Simulation summary

Task: estimate the LDA result for Sr2AuP (Fm-3m).
Answer: B0 57 GPa